First-principles data

Calculations on Ca2CdPBi (Cmc21) with DFT-HSE06 yield a calculated band-gap energy of 0.63 eV.

Calculations on Ge2HfZrO6 (Pm) with SOGGA11-X yield a calculated band-gap energy of 6.59 eV.

Calculations on Cs5AuO2Se (P4/mmm) with GW (G0W0 from HSE06) yield a calculated band-gap energy of 2.48 eV.

Calculations on A15 V3Ge (Pm-3n) (+1.5% uniaxial strain along [110]) with DFT-HSE06 yield a calculated band-gap energy of 0.00 eV. When unstrained V3Ge (A15, Pm-3n) is measured, the band gap is 0 eV (a metal, no gap).

Calculations on ErCoC (P42/mmc) (-0.8% uniaxial strain along [100]) with DFT-r2SCAN yield a calculated band-gap energy of 0.00 eV.

With DFT (LDA), we obtain for Cd2Hg2STe3 (P3m1) a calculated band-gap energy of 0.00 eV.

With DFT-HSE06, we obtain for Li2SiSeO6 (R3) a calculated band-gap energy of 5.62 eV.

Calculations on NiPtCu6 (P4/mmm) with DFT-PBEsol yield a calculated band-gap energy of 0.00 eV.

Calculations on Cs2KYBr6 (Fm-3m) (+2.4% biaxial strain in the (001) plane) with AM05 yield a calculated band-gap energy of 4.28 eV.

With DFT-HSE06, we obtain for BaSrAu2O8 (P1) a calculated band-gap energy of 1.88 eV.

Calculations on VPd6Au2 (C2/m) (+4.5% shear strain between [001] and [010]) with DFT-HSE06 yield a calculated band-gap energy of 0.00 eV.

With DFT-PBEsol, we obtain for TiCo3 (R-3m) a calculated band-gap energy of 0.00 eV.

Calculations on PbRuO3 (P21/m) with DFT-HSE06 yield a calculated band-gap energy of 1.25 eV.

With SOGGA11-X, we obtain for Y6ScInN8 (P2/m) a calculated band-gap energy of 3.18 eV.

With HSE06+D3, we obtain for C6H8N10O10 (P-1) (-0.5% biaxial strain in the (001) plane) a calculated band-gap energy of 3.55 eV.

Calculations on K2CdGe (Cmcm) with r2SCAN0 yield a calculated band-gap energy of 1.13 eV.